Calculated properties

- Hf4BN3 (#166): r²SCAN B_0 244 GPa
- C (#227): r2SCAN+rVV10 mass density 3.54 g cm⁻³, E_hull (compound itself excluded from the hull) 72 meV/atom, cohesive energy (E_coh) 7.64 eV/atom; vs observed: density 3.51 g/cm³ (diamond, 298 K, type I), cohesive energy 7.4 eV per atom (diamond)
- Zr2CuSb3 (#115): Meep, on r2SCAN wire-grid polarizer extinction ratio at 365 nm 40.5 dB, TM transmittance of the wire-grid polarizer at 365 nm 63 %
- beta-As2Te3 (#166): HSE06 calculated band gap 0.55 eV; vs observed: As2Te3 (C2/m): band gap 1.0 eV (298 K)
- langbeinite-type Rb2Ca2Be3F12: r²SCAN total magnetic moment per atom 0.00 μB per atom
- Ga5As3Te3 (#25): HSE06 calculated minimum direct band gap 0.36 eV
- YSbSe3 (P21/m): r2SCAN+rVV10 mass density 5.24 g cm⁻³, E_hull (compound itself excluded from the hull) 30 meV/atom, cohesive energy (E_coh) 4.26 eV/atom
- HfSiS (#129): r²SCAN B_0 141 GPa